{"formula": "single Br atom on free-standing single-layer 1H-MoS2 with a monovacancy in the upper S plane", "xc": "transition-state theory on HSE06-D3(BJ) on r2SCAN+rVV10 geometries", "remark": "not checked against measurements; bonds of the sheet break open; the atom probably desorbs more easily than it passes; rough, by a factor of ten or more; no tunnelling", "log10 of the rate of crossing the barrier through the sheet in s⁻¹ (from where it lands from above, 25 °C)": -125.6, "log10 of the rate of crossing the barrier through the sheet in s⁻¹ (from where it lands from above, 400 °C)": -48.8}
{"formula": "single Cl atom on a pristine freestanding 1H-WSe2 monolayer", "xc": "transition-state theory on rev-vdW-DF2 on r2SCAN+rVV10 geometries", "remark": "not checked against measurements; bonds of the sheet break open; new bonds form within the sheet; the atom probably desorbs more easily than it passes; rough, by a factor of ten or more; no tunnelling", "log10 of the rate of crossing the barrier through the sheet in s⁻¹ (from where it lands, 25 °C)": -98.2, "log10 of the rate of crossing the barrier through the sheet in s⁻¹ (from where it lands, 400 °C)": -37.3}
{"formula": "single He atom on free-standing single-layer 1H-MoTe2 with a monovacancy in the upper Te plane", "xc": "transition-state theory on r2SCAN+rVV10", "remark": "not checked against measurements; rough, by a factor of ten or more; no tunnelling", "log10 of the rate of crossing the barrier through the sheet in s⁻¹ (per opening, from the gas at 1 bar, 25 °C)": -58.1, "log10 of the prefactor for crossing the barrier through the sheet in s⁻¹ (per opening, from the gas at 1 bar, 25 °C)": 6.0, "log10 of the rate of crossing the barrier through the sheet in s⁻¹ (per opening, from the gas at 1 bar, 400 °C)": -22.0, "log10 of the prefactor for crossing the barrier through the sheet in s⁻¹ (per opening, from the gas at 1 bar, 400 °C)": 6.4}
{"formula": "one Se atom on free-standing monolayer h-BN with a 21.8° tilt boundary of pentagons and heptagons, with N-N bonds", "case": "the relaxed defect's two sides differ, and one is called the upper", "xc": "transition-state theory on HSE06-D3(BJ) on r2SCAN+rVV10 geometries", "remark": "not checked against measurements; bonds of the sheet break open; the atom probably desorbs more easily than it passes; rough, by a factor of ten or more; no tunnelling", "log10 of the rate of crossing the barrier through the sheet in s⁻¹ (from where it lands from above, 25 °C)": -59.5, "log10 of the rate of crossing the barrier through the sheet in s⁻¹ (from where it lands from above, 400 °C)": -19.4}
{"formula": "one Se atom on free-standing graphene with a divacancy rebuilt as three pentagons and three heptagons", "xc": "transition-state theory on RPBE-D3(0) on r2SCAN+rVV10 geometries", "remark": "not checked against measurements; bonds of the sheet break open; the atom probably desorbs more easily than it passes; rough, by a factor of ten or more; no tunnelling", "log10 of the rate of crossing the barrier through the sheet in s⁻¹ (from where it lands, 25 °C)": -71.6, "log10 of the rate of crossing the barrier through the sheet in s⁻¹ (from where it lands, 400 °C)": -25.4}